the AbC CbA-stacked PtSSe/ZrS₂ heterobilayer with PtSSe on top, ordered S-Pt-Se from the bottom (sites labeled bottom to top, uppercase for anions and lowercase for cations, strained to the same lattice parameter) was studied in optB86b-vdW (remark: not checked against measurements; sensitive to the choice of valence shells), where its total energy minus that of the AbC AcB-stacked structure equals 81.14 meV per unit cell and its vdW gap d_vdW (atomic plane to atomic plane) equals 3.490 angstrom. Within r²SCAN with half a core hole, an O atom (neighbours Zn at 1.97 Å (which has 4 O), Zn at 2.00 Å (4 O), Zn at 2.03 Å (4 O), Zn at 2.15 Å (4 O); 2.53 Å from the defect) at an O vacancy (charge +2; the missing O was bonded to 4 Zn; nearest metals Zn at 2.2 Å, Zn at 2.4 Å, Zn at 2.5 Å, Zn at 2.8 Å and Zn at 3.5 Å) in amorphous In-Zn-O with In:Zn = 1:3 (remark: such values missed their lab check; a learned potential made the glass) is found to have an O K-edge onset energy relative to that of the same atom in the defect-free cell of 0.14 eV and a centre-of-gravity shift of the O K-edge absorption spectrum with respect to the same atom in the defect-free cell of -0.07 eV. Within r²SCAN-D4/SMD//B3LYP-D4, the cleavage of the Ga–O bond in the Ga(OH)₂(H₂O)–OZn(OH)(H₂O)₂ cluster (a model of In, Ga, Zn or Sn oxide, e.g. IGZO or ITO) by aqueous H₃PO₄ (with 3 extra water molecules treated explicitly, 1 mol L⁻¹ etchant, direct pathway involving no adduct) (remark: this method missed its lab check; the change with temperature is unreliable; another path, with a much lower barrier, may be taken instead; the metal has fewer neighbors than in many solids, so may react far more easily than its film; the metal may hold too few waters; ωB97M-V's barriers on metals are below measured ones; forms with a further bridge, which can be much lower, were left out) is found to have a log10 of the reaction rate per bond in 1/s from the Eyring equation at 80 °C with 1 M etchant of 7.6 and a log10 of the reaction rate per bond in 1/s from the Eyring equation at 160 °C with 1 M etchant of 8.6. Within RPBE-D3(0) on r²SCAN+rVV10 geometries, one N atom on free-standing monolayer h-BN, 21.8° tilt grain boundary (pentagons and heptagons, B–B bonds) (transition state for passage through the defect, whose two faces differ after relaxation, one taken as the upper) (remark: bonds of the sheet break open; changing places with one of the sheet's atoms may be far easier) is found to have a total magnetic moment of 1 μ_B.